DFT results

Compound, Symmetry, Case, Theory, Isomer shift (IS) at the Sn site relative to CaSnO3 or SnO2 [mm/s], tin quadrupole splitting Δ [mm/s], EFG tensor eigenvalue V_zz for Sn [×10²¹ V/m²], Sn-site field-gradient asymmetry parameter
SrSnF4 (strontium tin fluoride), P4/mmm, 119Sn Mössbauer spectrum, r²SCAN, 4.69, -0.04, 0.45, 0.00